Calculated properties

## cristobalite-like GeSe2 (space group I-42d), Ni interstitial
r2SCAN+rVV10 results
Bader charge of the Ni atom in charge state +2: 0.70 e
Bader charge of the Ni atom in charge state +1: 0.48 e
Bader charge of the Ni atom in charge state 0: 0.27 e
Bader charge of the Ni atom in charge state -1: 0.28 e

## the intermediate in the aqueous cleavage of the Si-O bond of Si(OH)3-OB(OH)2 (a cluster model of borosilicate glass) by F⁻ with NH4⁺, 3 further explicit waters, etchant at 1 mol/L, its parts already together, associative path; at this point: adduct
ωB97M-V/SMD//B3LYP-D4 results
bond order (Wiberg) of the Si–O linkage to the departing fragment: 0.53
intrinsic atomic orbital partial charge on the central silicon atom: 1.92 e
IAO charge on the leaving O: -0.89 e
Si-F WBO (newly formed bond): 0.47

## O3(ads) → O2(ads) + O(ads) on Ir(111) at a CO precoverage of 7.8 nm⁻², slab area 1.03 × 10⁻¹⁴ cm² per cell
harmonic transition-state theory on optB88-vdW//rev-vdW-DF2 results
remark: the same calculation in rev-vdW-DF2 missed its lab check on clean surfaces' barriers; the layer rearranges into a higher form than its reference, and a lower one may exist; no saddle, as the path falls straight to the products
log10 of the reverse reaction rate per site in s⁻¹ at unit coverages and 300 °C: -4.3
log₁₀ of the reaction probability per gas-surface collision at 300 °C, without blocking by the layer: 0.0

## an O vacancy in amorphous Ga-Zn oxide (Ga:Zn = 2:1), mean over sites
HSE06 + transition-state theory with r2SCAN prefactors results
remark: a learned potential made the glass; not checked against measurements; in r2SCAN it would probably ionise first at most sites; a larger cell would probably lower r2SCAN's barrier at some sites
log10 of the vacancy hop rate (s⁻¹), lowest-barrier hop, charge state 0, 100 °C: -11.1
log10 of the vacancy hop rate (s⁻¹), lowest-barrier hop, charge state 0, 400 °C: 0.0